Simulation summary

Task: estimate the LAK on r2SCAN geometries result for an O atom (bonded to 2 Ga and 2 Zn; to 1 In, 2 Ga and 1 Zn without the defect; 1.84 Å from the defect) at an O vacancy holding one H (charge -1; as H on metal; the missing O was bonded to 1 In, 2 Ga and 1 Zn; nearest metals Zn at 1.5 Å, Ga at 1.8 Å, Ga at 2.1 Å, Zn at 2.6 Å and In at 3.6 Å) in a-InGaZnO (In:Ga:Zn = 2:3:1) (remark: such values missed their lab check; a learned potential made the glass; metals trap two of the electrons, and in HSE06 such forms are almost never as stable as charge +1).
Answer: C_Q (e²qQ/h) of ¹⁷O 2.58 MHz

Q: What does r2SCAN give for an O atom (bonded to 3 In and 1 Zn; 2.99 Å from the defect) at an O vacancy holding one H (charge -1; as H on metal; the missing O was bonded to 2 In, 1 Ga and 1 Zn; nearest metals Ga at 1.8 Å, Zn at 1.9 Å, In at 2.3 Å, In at 3.5 Å and In at 3.6 Å) in non-crystalline InGaZnO4 formed by cooling at 270 kelvin per picosecond (remark: such values missed their lab check; a learned potential made the glass; metals trap two of the electrons, and in HSE06 such forms are almost never as stable as charge +1; includes a lasting rearrangement of the glass)?
A: The C_Q (e²qQ/h) of ¹⁷O is 3.65 MHz and the quadrupolar asymmetry is 0.59.

Task: estimate the r2SCAN result for an O atom (bonded to 2 Ga and 2 Zn; 2.77 Å from the defect) at an O vacancy (charge 0; the missing O was bonded to 1 Ga and 2 Zn; nearest metals Zn at 1.3 Å, Ga at 1.8 Å, Zn at 2.8 Å, Ga at 3.0 Å and Zn at 3.1 Å) in gallium zinc oxide (amorphous, 2 Ga per 1 Zn) (remark: such values missed their lab check; a learned potential made the glass; includes a lasting rearrangement of the glass).
Answer: C_Q (e²qQ/h) of ¹⁷O 3.60 MHz and quadrupolar asymmetry 0.50

Q: What does r2SCAN give for an O atom (bonded to 3 In; 3.11 Å from the defect) at an O vacancy holding one H (charge -1; as H on metal; the missing O was bonded to 3 In and 1 Ga; nearest metals In at 1.8 Å, In at 2.4 Å, Ga at 2.6 Å, In at 3.5 Å and In at 3.6 Å) in a-InGaZnO (In:Ga:Zn = 2:1:1) (remark: such values missed their lab check; a learned potential made the glass; it may ionize in a larger cell; metals trap two of the electrons, and in HSE06 such forms are almost never as stable as charge +1; includes a lasting rearrangement of the glass)?
A: The C_Q (e²qQ/h) of ¹⁷O is 4.62 MHz and the quadrupolar asymmetry is 0.64.

Q: What does HSE06 on r2SCAN geometries give for an O atom (bonded to 3 In and 1 Zn; 2.89 Å from the defect) at interstitial H (charge -1; as H on metal; nearest metals Zn at 1.7 Å, Zn at 1.8 Å, In at 2.4 Å, In at 3.2 Å and Ga at 3.2 Å) in a-InGaZnO (In:Ga:Zn = 4:2:3) (remark: such values missed their lab check; a learned potential made the glass; usually not the lowest form at this charge; includes a lasting rearrangement of the glass)?
A: The C_Q (e²qQ/h) of ¹⁷O is 2.61 MHz.

Task: estimate the LAK on r2SCAN geometries result for an O atom (bonded to 2 Ga and 1 Zn at 1.80 to 2.01 Å) in a-InGaZnO (In:Ga:Zn = 2:2:1) (defect-free, quenched sample 4) (remark: such values missed their lab check; a learned potential made the glass; the sign means little, as η is near 1).
Answer: C_Q (e²qQ/h) of ¹⁷O -3.37 MHz

Q: What does LAK on r2SCAN geometries give for an O atom (bonded to 1 In and 2 Ga at 1.84 to 2.39 Å) in indium gallium oxide (amorphous, 1 In per 5 Ga) (defect-free, quenched sample 2) (remark: such values missed their lab check; a learned potential made the glass)?
A: The C_Q (e²qQ/h) of ¹⁷O is 5.38 MHz.

Q: What does HSE06 on r2SCAN geometries give for an O atom (bonded to 3 In and 1 Ga; 2.73 Å from the defect) at interstitial H (charge -1; as H on metal; nearest metals In at 1.8 Å, Ga at 2.2 Å, Zn at 2.3 Å, In at 3.1 Å and In at 3.3 Å) in a-InGaZnO (In:Ga:Zn = 3:1:2) (remark: such values missed their lab check; a learned potential made the glass; usually not the lowest form at this charge)?
A: The C_Q (e²qQ/h) of ¹⁷O is -3.45 MHz.

Task: estimate the HSE06 on r2SCAN geometries result for an O atom (bonded to 2 Ga and 1 Zn at 1.83 to 1.99 Å) (the lower in coupling of 2 such) in a-InGaZnO (In:Ga:Zn = 1:3:2) (defect-free, quenched sample 4) (remark: such values missed their lab check; a learned potential made the glass).
Answer: C_Q (e²qQ/h) of ¹⁷O 3.12 MHz

Task: estimate the HSE06 on r2SCAN geometries result for an O atom (bonded to 1 Ga and 2 Zn at 1.85 to 1.90 Å) in a-InGaZnO (In:Ga:Zn = 1:1:4) (defect-free, quenched sample 3) (remark: such values missed their lab check; a learned potential made the glass).
Answer: C_Q (e²qQ/h) of ¹⁷O 4.07 MHz

Task: estimate the HSE06 on r2SCAN geometries result for an O atom (bonded to 3 Ga at 1.85 to 1.89 Å) in amorphous In-Ga-Zn oxide (In:Ga:Zn = 1:4:1) (defect-free, quenched sample 1) (remark: such values missed their lab check; a learned potential made the glass).
Answer: C_Q (e²qQ/h) of ¹⁷O 5.08 MHz

Q: What does LAK on r2SCAN geometries give for an O atom (bonded to 1 In and 2 Ga; 3.20 Å from the defect) at an O vacancy holding two H (charge 0; as two H on metals; the missing O was bonded to 1 In and 2 Ga; nearest metals Ga at 1.9 Å, Ga at 2.0 Å, In at 2.2 Å, In at 3.2 Å and Ga at 3.2 Å) in indium gallium oxide (amorphous, 1 In per 1 Ga) (remark: such values missed their lab check; a learned potential made the glass)?
A: The C_Q (e²qQ/h) of ¹⁷O is 4.09 MHz.

Task: estimate the LAK on r2SCAN geometries result for an O atom (bonded to 4 In at 2.09 to 2.22 Å) in In2O3 in the amorphous phase (defect-free, quenched sample 4) (remark: such values missed their lab check; a learned potential made the glass).
Answer: C_Q (e²qQ/h) of ¹⁷O 2.50 MHz

Task: estimate the r2SCAN with semicore states result for an O atom (bonded to 4 In at 2.09 to 2.36 Å) in indium zinc oxide (amorphous, 5 In per 1 Zn) (defect-free, quenched sample 1) (remark: such values missed their lab check; a learned potential made the glass).
Answer: C_Q (e²qQ/h) of ¹⁷O 2.19 MHz

Q: What does LAK on r2SCAN geometries give for an O atom (bonded to 5 Zn; to 4 Zn without the defect; 2.85 Å from the defect) at interstitial H (charge -1; as a hydroxyl; nearest metals Zn at 2.4 Å, Zn at 2.4 Å, Zn at 2.6 Å, Zn at 2.8 Å and Zn at 2.9 Å) in amorphous In-Zn oxide (In:Zn = 1:5) (remark: such values missed their lab check; a learned potential made the glass; it may ionize in a larger cell; metals trap two of the electrons, and in HSE06 such forms are almost never as stable as charge +1; includes a lasting rearrangement of the glass; the sign means little, as η is near 1)?
A: The C_Q (e²qQ/h) of ¹⁷O is 2.44 MHz.

Task: estimate the LAK on r2SCAN geometries result for an O atom (bonded to 1 Ga and 2 Zn; 2.92 Å from the defect) at interstitial H (charge -1; as a hydroxyl; nearest metals Zn at 2.4 Å, Ga at 2.6 Å, Ga at 2.7 Å, Zn at 3.0 Å and Ga at 3.0 Å) in amorphous In-Ga-Zn oxide (In:Ga:Zn = 1:1:2) (remark: such values missed their lab check; a learned potential made the glass; metals trap two of the electrons, and in HSE06 such forms are almost never as stable as charge +1; the sign means little, as η is near 1).
Answer: C_Q (e²qQ/h) of ¹⁷O 4.09 MHz